Calculated properties

| Formula | Space group | Method | Remark | Result |
|---|---|---|---|---|
| W$_{3}$VCrN$_{5}$ | R3m | r2SCAN | not the ground state | net magnetic moment μ 0.49 μ_B/atom |
| ordered Ge$_{0.5}$Si$_{2.5}$N$_{4}$ | F$\bar{4}$3m | PBEsol | - | length of lattice vector a 7.821 Å; crystal density 4.513 g/cm3; mean NN distance 1.835 Å |
| Au$_{2}$CdPbS$_{4}$ | Pmn2$_{1}$ | WC | doubtful: it includes the strain energy of another functional's geometry | E$_{f}$ -0.11 eV atom⁻¹ |
| TiW$_{2}$Mo$_{4}$Al | R3m | r2SCAN | - | length of lattice vector a 4.464 Å; c 43.40 Å; crystal density 10.99 g/cm3; mean NN distance 2.693 Å; shortest Mo nearest-neighbour distance 2.656 Å; largest Mo–ligand distance in the first coordination shell 3.191 Å |